Calculated properties

We ran DFT-r2SCAN on Y5Pd2Sb in I4/mcm and found that its width of the hyperbolic region is 0.00 eV and its mean ε2 over 800–2500 nm (interband only, no Drude term) is 39. When Sc6RhZn5 in Cmmm is calculated with DFT-r2SCAN, the width of the hyperbolic region is 0.00 eV and the mean ε2 over 800–2500 nm (interband only, no Drude term) is 23. When FeCo4 in I4/m is calculated with DFT-r2SCAN, the width of the hyperbolic region is 0.00 eV and the mean ε2 over 800–2500 nm (interband only, no Drude term) is 21. We ran DFT-r2SCAN on Au4GaGe in P4/mmm and found that its width of the hyperbolic region is 0.00 eV and its mean ε2 over 800–2500 nm (interband only, no Drude term) is 33. We ran DFT-r2SCAN on YMg4Pd in Pmma and found that its width of the hyperbolic region is 0.00 eV and its mean ε2 over 800–2500 nm (interband only, no Drude term) is 43. We ran DFT-r2SCAN on Fe5Ni4 in I4/mmm and found that its width of the hyperbolic region is 0.00 eV and its mean ε2 over 800–2500 nm (interband only, no Drude term) is 31. When Sc2Mg2Ru in I4/mmm is calculated with DFT-r2SCAN, the width of the hyperbolic region is 0.00 eV and the mean ε2 over 800–2500 nm (interband only, no Drude term) is 34. We ran DFT-r2SCAN on BaNi4As3 in P4/mmm and found that its width of the hyperbolic region is 0.08 eV and its mean ε2 over 800–2500 nm (interband only, no Drude term) is 29. We ran r2SCAN+rVV10 on ZrTa2Se6 in C2/m and found that its width of the hyperbolic region is 0.33 eV and its mean ε2 over 800–2500 nm (interband only, no Drude term) is 9.1. When La3Zn3In2 in Cmcm is calculated with DFT-r2SCAN, the width of the hyperbolic region is 0.00 eV and the mean ε2 over 800–2500 nm (interband only, no Drude term) is 37. When Sc5Pd2Al4 in Pbam is calculated with DFT-r2SCAN, the width of the hyperbolic region is 0.00 eV and the mean ε2 over 800–2500 nm (interband only, no Drude term) is 35. We ran DFT-r2SCAN on Pt4Cu3Si in I4/mmm and found that its width of the hyperbolic region is 0.00 eV and its mean ε2 over 800–2500 nm (interband only, no Drude term) is 21. When Y4Pd3Au in Pmm2 is calculated with DFT-r2SCAN, the width of the hyperbolic region is 0.00 eV and the mean ε2 over 800–2500 nm (interband only, no Drude term) is 32. We ran r2SCAN+rVV10 on BaAuSe2 in P4mm and found that its width of the hyperbolic region is 0.89 eV and its mean ε2 over 800–2500 nm (interband only, no Drude term) is 3.9. When Y4NiPt3 in Pm is calculated with DFT-r2SCAN, the width of the hyperbolic region is 0.00 eV and the mean ε2 over 800–2500 nm (interband only, no Drude term) is 33. We ran DFT-r2SCAN on NaCd6F12 in R-3 and found that its width of the hyperbolic region is 0.00 eV and its mean ε2 over 800–2500 nm (interband only, no Drude term) is 1.4.